[DFT (r2SCAN)] TiV3N4 (Pm-3m), Ti 2p core level, reference: titanium, in space group 194: electron binding energy with the Fermi level taken as zero = 454.90 eV, core-level shift (CLS) = 1.10 eV, core-level binding energy shift due to initial-state effects = 1.33 eV, final-state screening contribution to the chemical shift = -0.22 eV